Calculated properties

According to LDA, tetragonal (P42/nmc) HfO2 with In on 6.25% of the cation sites and Nb on 6.25% of the cation sites (stress-free, one quasi-random Hf28In2Nb2O64 cell) (remark: the same calculation in r2SCAN+rVV10 missed its lab check; the tetragonal cell is distorted, and is tetragonal only on average) has an energy relative to the polar orthorhombic Pca2_1 phase of 61.1 meV per formula unit.
At the ωB97X-D3(BJ) level, gaseous Ir(C5Me5)(C2H4)⁻ (doublet, anion of: (ethylene)(pentamethylcyclopentadienyl)iridium) shows a Hirshfeld charge on Ir of 0.02 e, a Hirshfeld charge on the pentamethylcyclopentadienyl ligand of -0.54 e, a total Hirshfeld charge of the C2H4 fragment of -0.48 e, a net Hirshfeld spin population at the Ir site of 0.72, a Hirshfeld spin population on the pentamethylcyclopentadienyl ligand of 0.21 and a Hirshfeld spin population on the ethylene ligand of 0.07.
According to ωB97M-V without VV10//ωB97X-D3(BJ), gaseous ScCl2(NEtMe) (name: dichloro(ethylmethylamido)scandium) has a dipole moment μ of 3.40 D.
According to HSE06, Fe3Al2Si4 (iron aluminum silicide) [No. 63] (r2SCAN structure, axes a < c < b) has an average Fermi velocity of 7.35 ×10⁵ m/s.
According to DD-r2SCAN, W substituting for Zr (W_Zr) in monoclinic ZrO2 (in its lowest form at each charge) (remark: not checked against measurements) has a trap level Et − Ev (+1/+2) of 3.25 eV, a rate of change with pressure of ET − EV for the (+2/+1) level of 9 meV/GPa and a shift per unit pressure of the (+2/+1) trap depth measured from the conduction band edge, EC − ET of -7 meV/GPa.
According to r²SCAN, MoSi2 (molybdenum silicide) [No. 139] (C11b structure, in biaxial tension in (100), equal strains in the plane, free along its normal) has a mean in-plane Cauchy stress at a biaxial strain of 0.8% of 4.04 GPa, a mean in-plane Cauchy stress at a biaxial strain of 2% of 9.56 GPa, a mean in-plane Cauchy stress at a biaxial strain of 4% of 17.4 GPa, a mean in-plane Cauchy stress at a biaxial strain of 6% of 23.6 GPa and a mean in-plane Cauchy stress at a biaxial strain of 8% of 28.0 GPa.
According to r2SCAN+rVV10, a surface Si atom (bonded to H and 3 Si; 0.2 Å below the adsorbate-free surface's top heavy atom) beside reacted HCOOH (split into CHO2 (on Si) and H (on Si)) on p(2×2) asymmetric-dimer reconstruction of clean Si(100) (coverage 0.85 per nm²) (remark: other products may be lower) has an internuclear distance of the silicon-hydrogen bond of 1.49 Å, a shortest Si–Si bond length of 2.36 Å and a largest bond length d(Si–Si) of 2.41 Å.
According to optB88-vdW//rev-vdW-DF2, NH2 on O-precovered Ir(111) (7.8 O/nm²) (1.03 nm² cell) (remark: the same calculation in rev-vdW-DF2 missed its lab check on clean surfaces) has an energy of formation from NH3(g) and H2(g) of 0.42 eV and a shift in adsorption energy vs. the clean surface (positive if weaker) of 0.89 eV.
At the DD-r2SCAN level, Ge on C's site next to a vacancy of C in C [Fd-3m] (in its lowest form at each charge) shows a relaxation volume for q = -1, EF at the VBM of 5.3 Å³, a relaxation volume for q = -1, EF at the CBM of 4.5 Å³, a minimum dE_f/dε over defect orientations for biaxial tensile strain in the (001) plane, q = -1, EF at the VBM of -317 meV/%, a maximum dE_f/dε over defect orientations for biaxial tensile strain in the (001) plane, q = -1, EF at the VBM of -261 meV/%, a rate of change of the formation energy with uniaxial-stress tensile strain along [110], q = -1, Fermi energy at the valence band edge, lowest value over orientations of -332 meV/% and a max ∂E_form/∂ε for [110] uniaxial stress, tension positive, maximum taken over orientations, charge state q = -1, εF = VBM of 21 meV/%.
At the r2SCAN+rVV10 on rescaled rev-vdW-DF2 geometries level, one B atom filling a monovacancy 2.1 Å beneath the Ru(0001) surface (remark: the same calculation in rev-vdW-DF2 missed its lab check on pure metals) shows a substitution energy of B for Ru (B referenced to gas-phase BH3 minus 3/2 H2, Ru to solid Ru) of 0.68 eV and a seg. energy (ref. like site at depth 4.2 Å, negative favors this site) of -0.41 eV.
At the B2GP-PLYP-D3(BJ)//ωB97X-D3(BJ) level, the gas-phase dissociative ionization e⁻ + TaF5(NMe3) → TaF4(NMe3)⁺ + F + 2 e⁻ (remark: not checked against measurements) shows a thermodynamic energy threshold E_thr at 0 K of 12.34 eV.
At the PBEsol level, Zr–vacancy pair on the Si sublattice in Zr2Si (zirconium silicide) [No. 140] (remark: the same calculation in r2SCAN missed its lab check on diffusion in compounds; a lower path may exist) shows a migration barrier in the basal plane of 5.22 eV and a sum of defect formation energy and basal-plane migration barrier, stoichiometric crystal at 300 °C of 10.14 eV.
According to B2GP-PLYP-D3(BJ)//ωB97X-D3(BJ), the gas-phase ion-pair formation e⁻ + Al(C5Me5)Me2 → AlMe2⁺ + C5Me5⁻ + e⁻ (remark: not checked against measurements) has a thermodynamic energy threshold E_thr at 0 K of 8.08 eV.
At the HSE06 on r2SCAN geometries level, a Ga atom (bonded to 4 O; 3.45 Å from the defect) at interstitial H (charge +1; as a hydroxyl; nearest metals Zn at 2.4 Å, Zn at 2.5 Å, In at 2.7 Å, Ga at 2.7 Å and Zn at 2.8 Å) in non-crystalline InGaZnO4 formed by cooling at 3 kelvin per picosecond (remark: such values missed their lab check; a learned potential made the glass; includes a lasting rearrangement of the glass; the sign means little, as η is near 1) shows a ⁷¹Ga quadrupole coupling C_Q (eQV_zz/h) of 23.7 MHz.
At the r2SCAN+rVV10 level, a substrate-free HfO2 film 5 cation layers thick, cut parallel to the (-111) plane of the monoclinic P21/c crystal (1×2 cell, bare) (remark: not checked against measurements; the k-mesh can miss a band edge) shows an ionization energy averaged over both surfaces of 6.84 eV, an average electron affinity (EA) of the top and bottom surfaces of 2.62 eV and a computed electronic band gap (counting any surface states) of 4.22 eV.
At the ωB97M-V//ωB97X-D3(BJ) level, the reactant complex of the gas-phase reaction HfCp2Cl2 + SiF(OH)(OSiH3)2 → Hf(OSiF(OSiH3)2)Cp2Cl + HCl (singlet; second reactant: a molecular model of a silanol beside a fluoride; surface modeled: silica) (remark: not checked against measurements) shows an enthalpy relative to the separated reactants at 298 K of -43.7 kJ/mol.